Relaxed structures from a DFT study of a Ga vacancy near the interface of HfO2 on GaN(0001)

They can include metastable forms and reference structures, such as a clean host or a free molecule. Learned potentials proposed many of the starting structures, and made any amorphous part.

A periodic cell (Ga74H4Hf36N75O73, net moment 1 μB), relaxed in HSE06:
262
Lattice="11.4785 0 0 -0.4415 11.47 0 0.3635 -0.1144 23.3649" pbc="T T T"
N 6.721 0.427 0.083
N 8.948 2.604 0.087
N 5.778 3.381 0.08
N 2.568 3.975 0.107
N 10.971 4.722 0.149
N 4.891 6.384 0.109
N 1.835 7.024 0.142
N 10.247 7.871 0.094
N 0.992 10.257 0.108
N 0.57 1.59 0.191
N 7 8.634 0.199
N 4.166 9.345 0.219
N 8.007 5.638 0.272
N 9.329 10.927 0.332
N 3.668 0.983 0.362
Ga 4.372 4.572 0.729
Ga 0.551 8.432 0.691
Ga 8.816 9.077 0.724
Ga 8.485 0.848 0.79
Ga 10.731 2.911 0.823
Ga 7.545 3.791 0.786
Ga 1.257 5.255 0.789
Ga 9.831 6.108 0.828
Ga 5.846 10.081 0.832
Ga 2.796 10.6 0.753
Ga 5.392 1.631 0.873
Ga 2.246 2.202 0.899
Ga 3.558 7.602 0.885
Ga 6.626 6.859 0.95
Ga -0.338 11.387 0.989
N 4.44 4.582 2.716
N 1.355 5.307 2.747
N 0.508 8.399 2.691
N 8.884 9.137 2.724
N 2.724 10.67 2.744
N 8.469 0.765 2.755
N 5.379 1.542 2.805
N 2.268 2.256 2.834
N 10.676 3.002 2.792
N 7.572 3.818 2.758
N 9.777 6.102 2.782
N 6.661 6.862 2.844
N 3.576 7.618 2.814
N 5.836 9.978 2.781
N -0.374 11.415 2.887
Ga 1.8 7.102 3.341
Ga 4.06 9.408 3.345
Ga 6.712 0.273 3.425
Ga 3.61 0.977 3.403
Ga 8.898 2.54 3.41
Ga 5.789 3.345 3.404
Ga 2.702 4.061 3.4
Ga 11.085 4.801 3.409
Ga 8.011 5.596 3.437
Ga 10.225 7.895 3.377
Ga 7.131 8.661 3.408
Ga 0.983 10.138 3.414
Ga 9.308 10.912 3.41
Ga 0.505 1.749 3.462
Ga 4.882 6.342 3.498
N 1.574 7.041 5.273
N 4.11 9.637 5.272
N 6.714 0.239 5.371
N 3.601 0.988 5.359
N 0.5 1.759 5.405
N 8.9 2.527 5.375
N 5.804 3.291 5.357
N 2.713 4.053 5.362
N 11.093 4.806 5.377
N 8.03 5.593 5.386
N 4.95 6.317 5.375
N 10.215 7.886 5.354
N 7.144 8.641 5.367
N 0.949 10.162 5.378
N 9.326 10.924 5.369
Ga 11.529 -0.028 5.996
Ga 8.469 0.743 6.011
Ga 5.377 1.508 5.967
Ga 2.28 2.27 5.981
Ga 10.655 3.035 6.03
Ga 7.567 3.811 5.987
Ga 4.484 4.614 5.982
Ga 1.387 5.28 6.022
Ga 9.783 6.1 6.008
Ga 6.636 6.86 5.994
Ga 0.47 8.417 6.038
Ga 8.889 9.146 6.021
Ga 5.862 9.915 6.013
Ga 2.686 10.693 6.016
N 5.385 1.483 7.912
N 2.279 2.267 7.93
N 7.587 3.794 7.948
N 4.49 4.554 7.939
N 11.538 -0.022 7.952
N 8.471 0.721 7.967
N 10.671 3.04 8.006
N 1.381 5.321 7.98
N 9.785 6.099 7.977
N 6.69 6.87 7.972
N 0.482 8.386 7.984
N 8.891 9.154 7.983
N 5.813 9.909 7.954
N 2.711 10.677 7.951
N 3.579 7.624 8.248
Ga 3.62 1.008 8.54
Ga 5.81 3.264 8.53
Ga 6.699 0.218 8.586
Ga 0.533 1.747 8.594
Ga 8.891 2.503 8.581
Ga 2.737 4.042 8.553
Ga 11.09 4.835 8.64
Ga 8.01 5.589 8.578
Ga 4.949 6.311 8.586
Ga 1.764 7.098 8.628
Ga 10.185 7.878 8.649
Ga 7.129 8.649 8.64
Ga 4.061 9.459 8.607
Ga 0.938 10.183 8.58
Ga 9.354 10.925 8.639
N 6.7 0.197 10.531
N 3.64 1.005 10.463
N 5.814 3.247 10.46
N 2.761 4.032 10.489
N 7.981 5.582 10.533
N 0.934 10.194 10.509
N 0.564 1.76 10.568
N 8.89 2.478 10.553
N 4.885 6.344 10.568
N 1.783 7.109 10.609
N 10.185 7.877 10.606
N 7.114 8.672 10.592
N 4.031 9.423 10.563
N 9.378 10.932 10.604
N 11.103 4.849 10.651
Ga 2.366 2.262 11.13
Ga 10.67 3.021 11.071
Ga 7.547 3.78 11.051
Ga 4.526 4.518 11.124
Ga 1.463 5.267 11.147
Ga 6.672 6.887 11.149
Ga 0.459 8.449 11.134
Ga 2.703 10.72 11.094
Ga 8.441 0.666 11.167
Ga 5.395 1.486 11.163
Ga 3.566 7.649 11.185
Ga 11.576 -0.021 11.258
Ga 9.701 6.115 11.298
Ga 8.877 9.157 11.342
Ga 5.777 9.938 11.276
O 10.593 2.785 12.92
O 7.512 3.676 12.921
H 8.858 9.249 12.897
O 2.497 11.027 12.872
O 5.358 1.266 12.963
O 2.496 2.387 13.022
O 4.795 4.217 12.95
O 2.057 5.265 12.954
O 6.409 6.887 12.99
O 0.63 8.628 13.001
O 0.329 0.083 13.126
O 8.304 0.607 13.089
O 9.267 6.24 13.072
O 3.395 7.861 13.071
O 5.645 9.918 13.132
Hf 8.811 2.466 13.9
Hf 1.54 7.048 13.895
Hf 0.692 1.933 13.987
Hf 6.434 5.092 14.09
Hf 3.913 0.827 14.173
Hf 5.141 8.034 14.185
Hf 3.343 4.343 14.346
Hf 1.224 10.203 14.343
O 4.703 6.031 14.614
Hf 6.877 11.085 14.622
O 11.444 5.992 14.69
O 8.982 4.096 15.049
Hf 9.433 6.188 15.009
O 6.812 9.007 14.986
O 1.869 0.808 15.152
O 1.48 3.416 15.198
O 3.076 10.461 15.175
O 10.457 1.838 15.363
O 2.418 5.918 15.426
O 5.565 0.385 15.549
O 7.737 1.704 15.498
O 3.969 2.53 15.457
O 1.449 8.287 15.477
O 7.436 6.287 15.56
O 6.018 4.087 15.779
O 11.321 10.163 15.802
O 8.538 10.738 15.87
O 4.285 8.383 16.107
O 9.687 7.943 16.226
Hf 0.7 4.954 16.33
Hf 10.717 0.184 16.679
Hf 6.015 2.222 16.701
Hf 7.839 8.87 16.664
Hf 9.378 3.145 16.897
O 9.986 5.267 16.855
Hf 4.19 10.388 16.861
Hf 2.983 7.127 17.008
Hf 2.526 2.217 17.052
O 6.23 10.165 17.146
Hf -0.003 8.587 17.176
O 4.658 5.867 17.317
O 2.438 4.35 17.356
Hf 6.682 5.46 17.416
O 0.736 6.6 17.503
O 0.843 1.213 17.551
O 7.545 3.449 17.57
O 11.38 3.615 17.618
O 3.55 0.519 17.713
O 6.918 7.5 17.89
O 2.063 8.897 17.865
O 9.805 1.446 18.033
O 4.426 2.825 18.106
O 10.63 10.203 18.188
O 6.117 0.919 18.35
O 8.198 9.577 18.672
Hf 3.834 4.733 18.8
O 8.415 5.798 18.819
Hf 10.381 5.622 18.862
O 4.418 9.851 18.854
O 3.07 6.717 19.074
O 10.448 7.649 19.114
Hf 11.527 2.265 19.197
O 5.871 4.842 19.246
Hf 6.379 10.566 19.171
O 2.124 2.741 19.324
Hf 4.341 1.146 19.62
O 10.074 3.724 19.646
Hf 7.905 7.589 19.712
Hf 2.853 8.922 19.721
Hf 9.648 10.478 19.951
O 11.403 0.564 20.309
O 8.362 0.165 20.432
O 6.435 8.908 20.432
O 2.338 10.702 20.371
O 5.722 0.062 20.741
O 5.553 2.503 20.697
O 1.363 5.119 20.774
O 1.356 7.891 20.853
O 3.907 4.702 20.951
O 9.041 8.736 20.987
O 10.067 5.901 21.065
O 4.002 7.925 21.131
Hf 6.158 4.406 21.16
O 6.89 6.457 21.176
O 11.157 9.867 21.247
O 2.954 1.479 21.322
O 11.673 2.848 21.294
O 7.934 3.412 21.277
Hf 10.842 7.831 21.295
Hf 2.14 3.343 21.434
Hf 2.643 6.437 21.435
Hf 7.1 1.342 21.499
Hf 1.44 -0.055 21.616
Hf 9.997 3.927 21.68
Hf 5.783 8.018 22.067
H 8.266 5.761 22.648
H 3.977 0.981 22.711
H 9.799 10.813 22.689

A periodic cell (Ga74H4Hf36N75O73, charge -1, net moment 2 μB), relaxed in HSE06:
262
Lattice="11.4785 0 0 -0.4415 11.47 0 0.3635 -0.1144 23.3649" pbc="T T T"
N 6.719 0.421 0.085
N 8.948 2.597 0.086
N 5.78 3.367 0.078
N 2.566 3.967 0.1
N 10.971 4.717 0.143
N 4.891 6.378 0.109
N 1.829 7.02 0.127
N 10.243 7.868 0.096
N 0.988 10.252 0.103
N 0.567 1.584 0.189
N 6.998 8.632 0.196
N 4.162 9.342 0.211
N 8.01 5.631 0.271
N 9.327 10.922 0.334
N 3.665 0.978 0.362
Ga 4.369 4.558 0.712
Ga 0.549 8.426 0.708
Ga 8.816 9.073 0.735
Ga 8.482 0.842 0.795
Ga 10.731 2.908 0.83
Ga 7.546 3.784 0.787
Ga 1.259 5.254 0.797
Ga 9.835 6.104 0.836
Ga 5.841 10.075 0.835
Ga 2.79 10.595 0.757
Ga 5.389 1.62 0.879
Ga 2.242 2.196 0.902
Ga 6.634 6.858 0.936
Ga 3.544 7.599 0.879
Ga -0.338 11.381 0.994
N 4.437 4.564 2.703
N 1.356 5.303 2.738
N 0.507 8.396 2.686
N 8.879 9.131 2.728
N 2.719 10.665 2.742
N 8.464 0.761 2.758
N 5.374 1.535 2.809
N 2.265 2.25 2.833
N 10.673 2.999 2.792
N 7.569 3.814 2.759
N 9.778 6.099 2.784
N 6.665 6.856 2.835
N 3.568 7.614 2.804
N 5.83 9.973 2.782
N -0.379 11.412 2.887
Ga 6.708 0.266 3.434
Ga 3.601 0.969 3.414
Ga 8.899 2.535 3.418
Ga 5.788 3.333 3.401
Ga 2.688 4.059 3.404
Ga 11.093 4.802 3.428
Ga 8.019 5.59 3.435
Ga 4.871 6.337 3.385
Ga 1.78 7.096 3.443
Ga 10.233 7.893 3.399
Ga 7.128 8.662 3.413
Ga 4.048 9.401 3.352
Ga 0.977 10.127 3.428
Ga 9.306 10.908 3.418
Ga 0.499 1.744 3.47
N 5.091 6.181 5.29
N 1.698 7.073 5.303
N 4.11 9.647 5.27
N 6.708 0.241 5.376
N 3.591 0.988 5.365
N 0.489 1.752 5.408
N 8.891 2.524 5.379
N 5.8 3.296 5.356
N 2.696 4.053 5.36
N 11.081 4.79 5.382
N 8.019 5.591 5.386
N 10.195 7.896 5.361
N 7.131 8.651 5.371
N 0.94 10.155 5.378
N 9.318 10.928 5.372
Ga 8.465 0.742 6.022
Ga 5.365 1.499 5.977
Ga 2.263 2.271 5.989
Ga 10.654 3.038 6.039
Ga 7.569 3.806 6.001
Ga 4.441 4.537 6.021
Ga 1.391 5.376 5.999
Ga 9.801 6.106 6.007
Ga 6.715 6.891 6.046
Ga 0.535 8.344 6.008
Ga 8.898 9.149 6.031
Ga 5.848 9.921 6.039
Ga 2.675 10.675 6.028
Ga 11.089 11.426 6.002
N 5.382 1.492 7.917
N 2.278 2.27 7.935
N 4.487 4.564 7.948
N 11.535 -0.02 7.957
N 8.466 0.725 7.975
N 10.667 3.042 8.015
N 7.583 3.798 7.955
N 1.378 5.329 7.979
N 9.778 6.1 7.976
N 6.687 6.874 7.986
N 0.483 8.382 7.979
N 8.888 9.156 7.989
N 5.81 9.915 7.968
N 2.713 10.68 7.958
N 3.597 7.631 8.117
Ga 3.616 0.999 8.543
Ga 5.803 3.275 8.541
Ga 2.72 4.058 8.55
Ga 6.688 0.217 8.594
Ga 0.531 1.747 8.595
Ga 8.891 2.506 8.586
Ga 11.103 4.85 8.631
Ga 8.007 5.595 8.589
Ga 4.883 6.379 8.586
Ga 1.862 7.132 8.562
Ga 10.206 7.881 8.639
Ga 4.036 9.374 8.588
Ga 0.94 10.168 8.568
Ga 9.354 10.926 8.64
Ga 7.124 8.66 8.651
N 6.702 0.205 10.539
N 3.64 1.014 10.47
N 5.815 3.25 10.469
N 2.761 4.038 10.492
N 7.984 5.586 10.541
N 0.935 10.198 10.507
N 0.564 1.763 10.574
N 8.89 2.484 10.562
N 11.101 4.852 10.65
N 4.898 6.337 10.591
N 1.779 7.113 10.62
N 10.183 7.883 10.604
N 7.114 8.676 10.604
N 4.037 9.442 10.578
N 9.378 10.936 10.606
Ga 2.368 2.272 11.126
Ga 10.673 3.029 11.067
Ga 7.547 3.786 11.053
Ga 4.526 4.528 11.123
Ga 1.463 5.286 11.129
Ga 3.565 7.656 11.137
Ga 0.468 8.444 11.12
Ga 2.708 10.72 11.087
Ga 8.444 0.669 11.163
Ga 5.394 1.489 11.166
Ga 6.667 6.888 11.152
Ga 11.58 -0.023 11.252
Ga 9.708 6.122 11.29
Ga 8.879 9.158 11.341
Ga 5.768 9.944 11.271
O 10.596 2.79 12.921
O 7.512 3.685 12.928
H 8.859 9.258 12.898
O 2.492 11.041 12.873
O 5.367 1.269 12.971
O 2.5 2.395 13.028
O 4.795 4.211 12.957
O 2.049 5.255 12.958
O 6.422 6.897 13.006
O 0.626 8.639 13.004
O 0.328 0.086 13.129
O 8.31 0.61 13.089
O 9.276 6.244 13.069
O 3.396 7.867 13.07
O 5.657 9.933 13.14
Hf 8.812 2.47 13.892
Hf 1.552 7.056 13.871
Hf 0.694 1.933 13.982
Hf 6.42 5.099 14.086
Hf 3.913 0.83 14.17
Hf 5.135 8.039 14.172
Hf 3.329 4.342 14.332
Hf 1.225 10.205 14.332
O 4.695 6.036 14.613
Hf 6.871 11.085 14.606
O 11.446 6.003 14.695
O 9.008 4.094 15.046
Hf 9.436 6.189 15
O 6.808 9.01 14.993
O 1.87 0.814 15.156
O 1.477 3.414 15.208
O 3.078 10.465 15.173
O 10.459 1.833 15.362
O 2.413 5.919 15.425
O 7.738 1.715 15.496
O 3.972 2.531 15.46
O 1.453 8.284 15.473
O 5.569 0.387 15.551
O 7.44 6.279 15.562
O 6.022 4.092 15.784
O 11.323 10.166 15.797
O 8.536 10.743 15.871
O 4.288 8.388 16.107
O 9.686 7.949 16.222
Hf 0.697 4.963 16.327
Hf 10.718 0.185 16.674
Hf 6.018 2.226 16.694
Hf 7.84 8.881 16.662
Hf 9.381 3.146 16.89
O 9.979 5.272 16.861
Hf 4.19 10.393 16.859
Hf 2.523 2.222 17.044
Hf 2.984 7.134 16.994
Hf -0.005 8.589 17.161
O 6.227 10.164 17.157
O 4.662 5.873 17.315
O 2.433 4.355 17.361
Hf 6.689 5.461 17.412
O 0.724 6.605 17.512
O 0.843 1.213 17.55
O 7.55 3.451 17.571
O 11.378 3.617 17.616
O 3.549 0.524 17.711
O 6.929 7.502 17.889
O 2.061 8.902 17.858
O 9.807 1.445 18.033
O 4.428 2.833 18.103
O 10.629 10.199 18.186
O 6.115 0.925 18.349
O 8.195 9.586 18.676
Hf 3.834 4.743 18.794
O 8.41 5.79 18.831
Hf 10.378 5.622 18.864
O 4.412 9.857 18.857
O 3.07 6.725 19.064
O 10.41 7.648 19.122
Hf 11.529 2.264 19.194
O 5.872 4.846 19.243
Hf 6.374 10.572 19.176
O 2.132 2.726 19.32
Hf 4.34 1.161 19.61
O 10.08 3.724 19.652
Hf 7.914 7.593 19.707
Hf 2.847 8.922 19.715
Hf 9.645 10.481 19.95
O 11.399 0.566 20.308
O 8.359 0.172 20.437
O 6.432 8.91 20.431
O 2.325 10.694 20.374
O 5.717 0.072 20.742
O 5.553 2.512 20.693
O 1.366 5.109 20.752
O 1.342 7.885 20.838
O 3.908 4.708 20.948
O 9.035 8.747 20.997
O 10.071 5.899 21.073
O 3.995 7.922 21.128
Hf 6.163 4.415 21.152
O 6.892 6.461 21.175
O 11.153 9.869 21.246
O 2.957 1.476 21.322
O 11.68 2.845 21.293
O 7.935 3.417 21.278
Hf 10.832 7.835 21.304
Hf 2.145 3.339 21.431
Hf 2.631 6.438 21.426
Hf 7.096 1.349 21.506
Hf 1.436 -0.056 21.621
Hf 10.004 3.924 21.686
Hf 5.777 8.02 22.063
H 8.277 5.75 22.645
H 3.977 0.974 22.711
H 9.794 10.804 22.691

A periodic cell (Ga74H4Hf36N75O73, charge -2, net moment 1 μB), relaxed in HSE06:
262
Lattice="11.4785 0 0 -0.4415 11.47 0 0.3635 -0.1144 23.3649" pbc="T T T"
N 6.72 0.427 0.078
N 8.949 2.603 0.081
N 5.78 3.376 0.073
N 2.567 3.973 0.097
N 10.971 4.722 0.139
N 4.89 6.385 0.104
N 1.829 7.024 0.133
N 10.245 7.871 0.094
N 0.991 10.255 0.1
N 0.572 1.591 0.182
N 7.003 8.635 0.189
N 4.164 9.347 0.188
N 8.012 5.635 0.269
N 9.329 10.928 0.332
N 3.668 0.981 0.357
Ga 4.37 4.566 0.721
Ga 0.55 8.432 0.719
Ga 8.817 9.079 0.743
Ga 8.482 0.845 0.799
Ga 10.732 2.912 0.832
Ga 7.546 3.789 0.791
Ga 1.259 5.258 0.806
Ga 9.836 6.109 0.841
Ga 5.838 10.076 0.846
Ga 2.796 10.597 0.775
Ga 5.389 1.623 0.882
Ga 2.247 2.198 0.907
Ga 6.636 6.864 0.939
Ga 3.546 7.614 0.897
Ga -0.334 11.387 0.995
N 4.437 4.572 2.704
N 1.355 5.305 2.74
N 0.508 8.401 2.688
N 8.883 9.136 2.728
N 2.72 10.667 2.737
N 8.466 0.767 2.756
N 5.375 1.54 2.807
N 2.267 2.255 2.833
N 10.674 3.004 2.791
N 7.569 3.82 2.759
N 9.778 6.103 2.786
N 6.665 6.863 2.833
N 3.568 7.628 2.802
N 5.834 9.978 2.772
N -0.377 11.418 2.884
Ga 6.705 0.263 3.445
Ga 3.603 0.962 3.43
Ga 8.898 2.538 3.422
Ga 5.786 3.337 3.406
Ga 2.688 4.062 3.41
Ga 11.094 4.807 3.434
Ga 8.015 5.598 3.44
Ga 4.864 6.356 3.393
Ga 10.236 7.899 3.407
Ga 7.124 8.674 3.419
Ga 0.987 10.133 3.435
Ga 9.308 10.914 3.421
Ga 0.502 1.748 3.473
Ga 1.792 7.106 3.454
Ga 4.052 9.42 3.464
N 5.092 6.178 5.29
N 1.663 7.054 5.304
N 4.098 9.54 5.312
N 6.729 0.261 5.378
N 3.582 1.006 5.371
N 0.487 1.757 5.41
N 8.892 2.533 5.381
N 5.798 3.303 5.358
N 2.688 4.059 5.365
N 11.068 4.787 5.386
N 8.015 5.598 5.389
N 10.191 7.904 5.366
N 7.134 8.665 5.37
N 0.95 10.159 5.38
N 9.327 10.936 5.373
Ga 8.464 0.745 6.019
Ga 5.362 1.49 5.966
Ga 2.266 2.268 5.988
Ga 10.65 3.036 6.04
Ga 7.565 3.811 5.999
Ga 4.435 4.54 6.021
Ga 1.378 5.371 6.001
Ga 9.798 6.114 6.005
Ga 6.705 6.911 6.037
Ga 0.541 8.351 6.004
Ga 8.887 9.159 6.026
Ga 5.768 9.915 5.996
Ga 2.753 10.617 5.989
Ga 11.106 11.423 5.999
N 5.381 1.491 7.915
N 2.274 2.271 7.94
N 11.536 -0.021 7.958
N 8.467 0.726 7.978
N 10.663 3.039 8.02
N 7.58 3.799 7.957
N 4.484 4.56 7.951
N 1.368 5.322 7.987
N 9.774 6.101 7.979
N 6.681 6.874 7.984
N 0.478 8.381 7.983
N 8.885 9.158 7.99
N 5.808 9.916 7.959
N 2.712 10.678 7.951
N 3.581 7.612 8.203
Ga 3.613 0.988 8.528
Ga 5.799 3.268 8.536
Ga 6.685 0.208 8.578
Ga 0.53 1.745 8.592
Ga 8.886 2.504 8.584
Ga 2.716 4.055 8.55
Ga 11.095 4.847 8.631
Ga 8.002 5.598 8.584
Ga 4.884 6.369 8.591
Ga 1.843 7.125 8.57
Ga 10.2 7.885 8.635
Ga 7.114 8.667 8.637
Ga 4.034 9.373 8.559
Ga 0.949 10.169 8.556
Ga 9.353 10.926 8.634
N 6.702 0.203 10.534
N 3.638 1.011 10.465
N 5.814 3.246 10.47
N 2.759 4.036 10.496
N 7.982 5.584 10.541
N 0.933 10.194 10.506
N 0.562 1.761 10.577
N 8.887 2.483 10.565
N 4.904 6.325 10.603
N 1.762 7.105 10.646
N 10.177 7.883 10.606
N 7.111 8.675 10.6
N 4.037 9.445 10.576
N 9.377 10.935 10.607
N 11.095 4.848 10.654
Ga 2.368 2.267 11.12
Ga 10.67 3.025 11.065
Ga 7.544 3.785 11.05
Ga 4.526 4.522 11.125
Ga 1.457 5.278 11.134
Ga 3.563 7.655 11.1
Ga 0.46 8.445 11.122
Ga 2.707 10.716 11.079
Ga 11.58 -0.027 11.247
Ga 8.44 0.667 11.157
Ga 5.392 1.483 11.156
Ga 6.667 6.888 11.15
Ga 9.705 6.121 11.288
Ga 8.872 9.158 11.336
Ga 5.764 9.942 11.262
O 10.595 2.788 12.923
O 7.513 3.687 12.93
H 8.852 9.26 12.895
O 2.491 11.036 12.872
O 5.364 1.267 12.966
O 2.503 2.385 13.028
O 4.798 4.205 12.963
O 2.049 5.241 12.964
O 6.428 6.9 13.01
O 0.618 8.64 13.011
O 0.327 0.082 13.129
O 8.309 0.609 13.09
O 9.274 6.241 13.07
O 3.396 7.864 13.063
O 5.662 9.934 13.14
Hf 8.812 2.468 13.889
Hf 1.562 7.055 13.857
Hf 0.695 1.927 13.976
Hf 6.42 5.102 14.085
Hf 3.911 0.828 14.164
Hf 5.132 8.041 14.162
Hf 3.33 4.337 14.335
Hf 1.226 10.2 14.331
O 4.697 6.038 14.611
Hf 6.873 11.079 14.602
O 11.449 6.001 14.691
O 9.018 4.091 15.046
Hf 9.441 6.186 15
O 6.809 9.006 14.994
O 1.865 0.809 15.157
O 1.479 3.407 15.206
O 3.08 10.466 15.175
O 10.46 1.826 15.36
O 2.414 5.914 15.418
O 5.572 0.385 15.548
O 7.741 1.717 15.497
O 3.973 2.525 15.463
O 1.463 8.277 15.467
O 7.446 6.273 15.566
O 6.022 4.09 15.781
O 11.326 10.157 15.799
O 8.538 10.738 15.87
O 4.291 8.39 16.104
O 9.686 7.945 16.224
Hf 0.698 4.957 16.321
Hf 10.722 0.181 16.671
Hf 6.017 2.225 16.69
Hf 7.84 8.876 16.664
Hf 9.384 3.142 16.89
O 9.986 5.268 16.862
Hf 4.194 10.394 16.859
Hf 2.52 2.22 17.047
Hf 2.984 7.134 16.983
Hf -0.003 8.582 17.168
O 6.229 10.164 17.156
O 4.663 5.868 17.308
O 2.436 4.353 17.356
Hf 6.688 5.459 17.413
O 0.731 6.598 17.503
O 0.845 1.201 17.553
O 7.551 3.453 17.57
O 11.385 3.601 17.602
O 3.552 0.524 17.713
O 6.92 7.502 17.89
O 2.058 8.901 17.856
O 9.807 1.44 18.029
O 4.428 2.833 18.106
O 10.627 10.198 18.184
O 6.119 0.924 18.344
O 8.194 9.583 18.677
Hf 3.833 4.748 18.796
O 8.414 5.802 18.826
Hf 10.381 5.63 18.863
O 4.413 9.851 18.854
O 3.07 6.725 19.047
O 10.447 7.653 19.112
Hf 11.529 2.263 19.195
O 5.871 4.85 19.245
Hf 6.374 10.57 19.178
O 2.123 2.73 19.316
Hf 4.346 1.167 19.611
O 10.084 3.729 19.644
Hf 7.898 7.593 19.717
Hf 2.85 8.909 19.713
Hf 9.648 10.479 19.949
O 11.401 0.564 20.309
O 8.361 0.17 20.437
O 6.428 8.912 20.437
O 2.33 10.68 20.38
O 5.72 0.075 20.738
O 5.558 2.513 20.692
O 1.377 5.11 20.761
O 1.352 7.878 20.846
O 3.912 4.704 20.948
O 9.041 8.738 20.985
O 10.074 5.903 21.065
O 4 7.905 21.114
Hf 6.16 4.418 21.162
O 6.891 6.46 21.175
O 11.156 9.866 21.241
O 2.958 1.476 21.308
O 11.674 2.848 21.289
O 7.937 3.421 21.273
Hf 10.841 7.834 21.308
Hf 2.141 3.337 21.441
Hf 7.1 1.351 21.509
Hf 2.64 6.434 21.453
Hf 1.445 -0.064 21.626
Hf 10.004 3.928 21.687
Hf 5.77 8.028 22.082
H 8.277 5.757 22.644
H 3.983 0.973 22.707
H 9.793 10.81 22.688
